DFT results

[r²SCAN with semicore states] low-density a-InGaZnO4 (ρ = 5.53 g/cm³), Ga atom (bonded to 4 O at 1.81 to 1.89 Å), defect-free quenched configuration #5 (remark: such values missed their lab check; a learned potential made the glass): ⁷¹Ga quadrupolar coupling constant C_Q = -17.3 MHz